Simulation summary

* Mn2PtPdNi4 intermetallic in Pmm2, no. 25: DFT-PBEsol calculated energy gap 0.00 eV
* ordered In0.5Al0.5Te in Cm, no. 8, -1.5% uniaxial strain along [100]: DFT-HSE06 calculated minimum direct energy gap 1.011 eV, strain energy per atom 0.960 meV/atom, σ (uniaxial, tension positive) -0.638 GPa